DFT results

compound & symmetry & measured & functional & result \\
\hline
Fr2AgCl4 & P4/mmm & - & HSE06 & computed smallest valence-to-conduction band separation at the same k-point 1.73 eV; computed band gap including spin-orbit coupling 1.71 eV \\
Ca2PuRuO6 & P2_1/c & - & r²SCAN+U & computed band-gap energy 0.31 eV \\
SnO & Cmce & SnO (P4/nmm): refractive index 2.78 (at 589 nm) & r²SCAN+rVV10 shifted to the HSE06 gap & long-wavelength refractive index 2.62; ε_inf 6.85; 589 nm refractive index 2.93; Δn(λ → ∞) 0.292; birefringence at 589 nm 0.495; photon energy at which the direct absorption coefficient reaches 1 μm⁻¹ 2.50 eV \\
Cs2AgF3 & C2/c & - & r2SCAN & electron effective mass m* 0.67 m0 \\
KTiCl3 & P1 & - & HSE06 & computed smallest valence-to-conduction band separation at the same k-point 2.41 eV \\
Tl3CuCd2F9 & C2/m & - & r²SCAN+U & average partial charge on thallium by Bader partitioning 0.89 e; average partial charge on copper by Bader partitioning 1.46 e; average partial charge on cadmium by Bader partitioning 1.49 e; average partial charge on fluorine by Bader partitioning -0.79 e \\
C24H26N2O18 & P-1 & - & HSE06 & computed band-gap energy 4.18 eV \\
Ba4InNb3O12 & Im-3m & - & r2SCAN & theoretical density 6.67 g/cc \\
CaNiIn & C2/m & - & r2SCAN & formation enthalpy -0.37 eV/atom \\
C12H8N2O4Se & C2/c & - & r²SCAN+rVV10 & electron effective mass m* 4.10 m0 \\
ordered HfNiCuIn0.5Al0.5 & P-4m2 & - & r2SCAN & elastic tensor component C11 255 GPa; elastic tensor component C12 81.2 GPa; elastic tensor component C13 128 GPa; elastic tensor component C33 209 GPa; elastic tensor component C44 85.9 GPa; elastic tensor component C66 38.4 GPa \\
ordered Mg0.5Hg0.5Se & C2/m & - & r²SCAN+rVV10 & elastic tensor component C11 66.2 GPa; elastic tensor component C12 20.7 GPa; elastic tensor component C13 38.5 GPa; elastic tensor component C22 74.5 GPa; elastic tensor component C23 15.3 GPa; elastic tensor component C33 95.1 GPa \\
FrVCl3 & P6_3/mmc & - & r²SCAN+U+rVV10 & electron effective mass for density of states calculations 5.0 m0; effective density of states at the conduction band edge at room temperature 2.8e+20 per cm³; splitting between the lowest CB and the next like-spin CB 0.00 eV; hole mass 18 m0; hole density-of-states effective mass 17 m0; N_V (300 K) 1.8e+21 per cm³ \\
Ba4PbTi3O12 & Im-3m & - & r²SCAN+SOC & spin splitting ΔE_VB 0.00 meV; valence-band spin-splitting coefficient α 0.00 eV Å; spin-orbit-induced spin splitting in the conduction band 0.00 meV; conduction band spin splitting parameter α_c 0.00 eV Å \\
NaAlGeSe3 & P2_1/m & - & r²SCAN+rVV10 & energy above the ground-state hull 36 meV/atom; cohesive energy 3.69 eV/atom; theoretical density 4.34 g/cc \\
Sn2Si2O7 & P-1 & - & r2SCAN & ratio of bulk modulus to shear modulus 1.90; speed of sound (longitudinal) 5.96 km s⁻¹; transverse wave speed c_T 3.31 km s⁻¹; mean sound velocity v_m 3.69 km s⁻¹; θ_Debye 473 K; theoretical minimum κ_L 1.3 W m-1 K-1 \\
La2RhPt3Sn4 & P-4m2 & - & r2SCAN & ρλ figure of merit along the worst transport axis 67.9 ×10⁻¹⁶ Ω m² \\
Y2BiGaS6 & P2_1/m & - & r²SCAN+rVV10 & average partial charge on yttrium by Bader partitioning 2.03 e; average partial charge on bismuth by Bader partitioning 1.36 e; average partial charge on gallium by Bader partitioning 1.32 e; average partial charge on sulfur by Bader partitioning -1.12 e \\
Ca3Pd4Si4 & Immm & - & r2SCAN & Ca 3d partial density of states at the Fermi level per eV per Ca atom 0.29; Pd 4d partial density of states at the Fermi level per eV per Pd atom 0.23; Si 3p partial density of states at the Fermi level per eV per Si atom 0.50 \\
ZrNbHgC & P-3m1 & - & r2SCAN & ħω_p (intraband, unscreened) 3.79 eV; lowest principal unscreened plasma frequency 2.26 eV; lowest plasmon energy 15.71 eV; α_s (opaque sample) 46 %; visible light transmittance of a 10 nm film 26 %; hyperbolic bandwidth 0.00 eV \\
Ce2YTiN5 & Cmc2_1 & - & r2SCAN & energy separation between the two highest valence bands 0.00 eV \\
ordered Hf0.5Zr1.5Ga & Fmm2 & - & r2SCAN & elastic shear modulus 62.5 GPa; elastic modulus (E) 159 GPa; Poisson ratio 0.27; theoretical density 8.12 g/cc; bulk modulus of elasticity 115 GPa; universal anisotropy index A^U 0.46 \\
Fe2NiPdN & P4/mmm & - & r²SCAN+SOC & anisotropy constant K 1.25 MJ/m³; magnetocrystalline anisotropy energy 0.22 meV per magnetic atom; magnetocrystalline anisotropy field μ₀H_A 2.3 T; κ (magnetic hardness) 0.91; upper limit of the energy product 380 kJ/m³; net spin magnetization 1.38 T \\
Ti2W5 & R-3m & - & r2SCAN & average volume of titanium atoms by Bader partitioning 9.7 Å^3; average volume of tungsten atoms by Bader partitioning 18.3 Å^3 \\
TlHgIBr2 & P2_1/m & - & r²SCAN+rVV10 & electron effective mass m* 1.30 m0 \\
Li2Sr2Al(PO4)3 & P2_1/c & - & r2SCAN & conduction-band effective mass along b 0.59 m0; m_e* perpendicular to that axis 0.54 m0 \\
Zr3RhIr2 & Immm & - & r2SCAN & elastic tensor component C44 92.0 GPa; elastic tensor component C55 54.5 GPa; elastic tensor component C66 92.4 GPa \\
RbSr2IO6 & R-3 & - & r2SCAN & average volume of rubidium atoms by Bader partitioning 23.8 Å^3; average volume of strontium atoms by Bader partitioning 18.5 Å^3; average volume of iodine atoms by Bader partitioning 8.4 Å^3; average volume of oxygen atoms by Bader partitioning 16.0 Å^3 \\
Ba2MgBiSb & Cmc2_1 & - & r²SCAN+rVV10 & occupation n_5s per Sb atom 1.8; barycentre of the filled part of the Sb 5s band referenced to the valence band edge E_v -8.13 eV; occupation n_5p per Sb atom 4.9; barycentre of the filled part of the Sb 5p band referenced to the valence band edge E_v -1.25 eV \\
K2MoS4 & Pnma & - & r²SCAN+rVV10 shifted to the HSE06 gap & a-axis refractive index at 589 nm 2.68; n (E ∥ b, λ = 589 nm) 2.90; RI at 589 nm (along c) 2.82 \\
MgSc2VO6 & P1 & - & r²SCAN+U shifted to the HSE06 gap & photon energy at which the direct absorption coefficient reaches 1 μm⁻¹ 3.07 eV; computed absorption onset relative to the band gap 0.08 eV; photon energy at which the direct absorption coefficient reaches 10 μm⁻¹ 4.78 eV; coefficient of direct absorption for 589 nm light 0.00 per μm; theoretical maximum power conversion efficiency of a 0.5 μm thick solar cell from direct absorption 2.3 % \\
BaGe7P12 & R-3 & - & r2SCAN & ab-plane hole mass 0.57 m0; hole mass parallel to the c-axis 0.54 m0 \\